First-principles data

orthorhombic BiGaS₃ (space group Ama2, orthorhombic); r²SCAN+rVV10 (remark: elastically unstable); single-crystal elastic constant C11 81.4 GPa; single-crystal elastic constant C12 15.8 GPa; single-crystal elastic constant C13 18.2 GPa; single-crystal elastic constant C22 30.6 GPa; single-crystal elastic constant C23 13.9 GPa; single-crystal elastic constant C33 47.4 GPa
monoclinic NaHg₂AcF₈ (space group P2/m, monoclinic); r²SCAN shifted to the HSE06 gap; energy at which direct absorption first reaches 1 per micrometre 4.77 eV; computed energy difference ΔE (absorption onset minus band gap) 0.59 eV; energy at which direct absorption first reaches 10 per micrometre 5.69 eV; direct optical absorption coefficient α at λ = 589 nm 0.00 per μm; ideal solar cell efficiency for a 0.5 μm thick absorber with direct absorption only 0.0 %
tetragonal NaLi₃GeO₄ (space group I4₁/a, tetragonal); r2SCAN meta-GGA; first-order pressure coefficient of the electronic gap 50.3 meV/GPa; computed dE_g/d ln V -3.26 eV; computed direct-gap volume deformation potential aV -3.26 eV; bulk modulus B 64.9 GPa
monoclinic MnPaO₅ (space group C2/c, monoclinic); r2SCAN meta-GGA; N(EF) 0.53 per eV per atom
tetragonal Tl₂SnCl₅F (space group I4mm, tetragonal); r²SCAN + spin-orbit coupling; r2SCAN band gap with spin-orbit coupling 3.09 eV
orthorhombic In₂CrPuO₈ (space group Cmmm, orthorhombic); r²SCAN shifted to the HSE06 gap; long-wavelength refractive index 2.43; high-frequency dielectric constant 5.90; n at 589 nm 2.70; Δn(λ → ∞) 0.503; birefringence value (Δn) at λ = 589 nm 0.827; energy at which direct absorption first reaches 1 per micrometre 2.01 eV
Pr2GeO4(CN2) (space group P-1); r2SCAN meta-GGA; per-atom electron population of the occupied Pr(5d) states 1.2; occupied Pr 5d band center relative to the valence band maximum -3.47 eV; per-atom electron population of the occupied Ge(4s) states 0.6; occupied Ge 4s band center relative to the valence band maximum -7.35 eV; per-atom electron population of the occupied Ge(4p) states 0.9; occupied Ge 4p band center relative to the valence band maximum -4.55 eV
monoclinic La₃Rh₂Ge₄ (space group C2/m, monoclinic); r2SCAN meta-GGA (remark: metallic, and in good metals electrons carry most of the heat); bulk/shear modulus ratio 2.61; longitudinal sound velocity 4.22 km/s; transverse speed of sound 2.13 km/s; Debye-averaged speed of sound 2.38 km/s; Debye characteristic temperature 250 K; κL,min 0.58 W m-1 K-1
monoclinic Tl₂PbNiO₆ (space group C2, monoclinic); HSE06 hybrid DFT; computed band-gap energy 0.36 eV
monoclinic CaAgAs (space group P2₁/m, monoclinic); r2SCAN meta-GGA; Ca 3d contribution to N(EF) in states per eV per Ca atom 0.00; Ag 4d contribution to N(EF) in states per eV per Ag atom 0.001; As 4s contribution to N(EF) in states per eV per As atom 0.00; As 4p contribution to N(EF) in states per eV per As atom 0.003
InPO3 (space group P-421c); r²SCAN+rVV10; formation energy from the elements -1.93 eV/atom
AlSnIrO6 (space group P-31c); r²SCAN shifted to the HSE06 gap; real part of the refractive index at 589 nm with the electric field perpendicular to c 0.14; refractive index along the c axis at 589 nm 0.78
orthorhombic CaIn₂Bi₂ (space group Cmcm, orthorhombic); r²SCAN+rVV10; interband contribution to ε2 at 0.5 eV 124; interband contribution to ε2 at 0.75 eV 73; interband contribution to ε2 at 1 eV 44; interband contribution to ε2 at 1.25 eV 28; interband contribution to ε2 at 1.5 eV 29; interband contribution to ε2 at 2 eV 26
MgFe2(PO4)2(OH)2·8H2O (space group P-1); HSE06 hybrid DFT; highest Fe on-site moment magnitude within atom-centered spheres 4.09 μB
trigonal Gd₂PIBr (space group P3m1, trigonal); r²SCAN+rVV10; Gd spin moment magnitude (with SOC) 7.01 μB
rhombohedral AgZn₂Al₂ (space group R3̄m, rhombohedral); r2SCAN meta-GGA (remark: metallic, and in good metals electrons carry most of the heat); bulk/shear modulus ratio 2.47; longitudinal sound velocity 4.89 km/s; transverse speed of sound 2.51 km/s; Debye-averaged speed of sound 2.81 km/s; Debye characteristic temperature 335 K; κL,min 0.88 W m-1 K-1
tetragonal Ti₂FePt₂CuAl₂ (space group P4̄m2, tetragonal); r2SCAN meta-GGA; ωp 3.02 eV; RMS Fermi velocity 3.22 ×10⁵ m/s; ρλ 18.5 ×10⁻¹⁶ Ω m²; lowest Drude plasma frequency 3.02 eV; maximum plasma frequency 3.03 eV; product of bulk resistivity and mean free path (ρ0λ) along the optimal axis 18.4 ×10⁻¹⁶ Ω m²
monoclinic Na₃Ho₂BiO₆ (space group C2/m, monoclinic); r²SCAN shifted to the HSE06 gap; index of refraction at 589 nm for light polarized perpendicular to the ab-plane 1.96; refractive index for 589 nm light polarised parallel to the b-axis 2.09; refractive index along the a axis at 589 nm 2.09
tetragonal Sc₅Au₂Sb (space group I4/mcm, tetragonal); r2SCAN meta-GGA; main component Vzz of the EFG tensor at Sb -8.12 ×10²¹ V/m²; EFG asymmetry parameter η at the Sb site 0.00; magnitude of the Sb quadrupole coupling constant 107 MHz; highest zero-field quadrupole resonance frequency of the Sb nuclei 32.0 MHz
orthorhombic MgIn₂Br₃Cl (space group Immm, orthorhombic); r²SCAN+rVV10; formation energy from the elements -1.20 eV/atom
orthorhombic HgZn₃S₄ (space group Pmn2₁, orthorhombic); r2SCAN meta-GGA; per-atom electron population of the occupied Hg(5d) states 10; occupied Hg 5d band center relative to the valence band maximum -6.30 eV; per-atom electron population of the occupied Zn(3d) states 10; occupied Zn 3d band center relative to the valence band maximum -6.22 eV; per-atom electron population of the occupied S(3p) states 5.2; occupied S 3p band center relative to the valence band maximum -2.65 eV
orthorhombic In₂SnSiP₄ (space group Fmm2, orthorhombic); r2SCAN meta-GGA; single-crystal elastic constant C11 100 GPa; single-crystal elastic constant C12 27.2 GPa; single-crystal elastic constant C13 38.6 GPa; single-crystal elastic constant C22 176 GPa; single-crystal elastic constant C23 50.8 GPa; single-crystal elastic constant C33 63.8 GPa
trigonal NiZrBr₆ (space group P3̄1m, trigonal); r²SCAN+U+rVV10; main component Vzz of the EFG tensor at Ni -0.52 ×10²¹ V/m²; EFG asymmetry parameter η at the Ni site 0.00; magnitude of the Ni quadrupole coupling constant 2.04 MHz; highest zero-field quadrupole resonance frequency of the Ni nuclei 1.02 MHz; main component Vzz of the EFG tensor at Zr -1.92 ×10²¹ V/m²; EFG asymmetry parameter η at the Zr site 0.00
monoclinic Sr₃Pt₂P₄ (space group C2/m, monoclinic); r2SCAN meta-GGA; bulk modulus B 84 GPa